DFT results

formula & system & functional & remark & ¹³C hyperfine tensor eigenvalue with the smallest absolute value [MHz] & ¹³C hyperfine tensor eigenvalue with the second-largest absolute value [MHz] & ¹³C hyperfine principal value A$_{zz}$ (largest in magnitude) [MHz] & core spin-polarisation contribution to the ¹³C Fermi contact term [MHz] \\
\hline
3C-SiC & complex of interstitial H and a missing Si atom, 3C polytype, charge 0, spin 3/2, about C3v symmetry, nucleus: C with 4 Si at 1.88 to 1.89 Å, 2.91 Å from the atom with the most spin, mean of 6 alike & HSE & a state with opposed spins is lower; not HSE06's ground state & 4.44 & 4.49 & 9.15 & -1.50 \\